Simulation summary

Q: What does DFT-HSE06 give for BeSi2CN2 (space group Cmc2_1, no. 36)?
A: The energy of formation is -0.9 eV/atom.

Task: estimate the r2SCAN+rVV10 result for MgSi16As20 (space group C2/m).
Answer: density 3.93 g/cm³, energy above competing phases 39 meV/atom and cohesive energy 3.89 eV/atom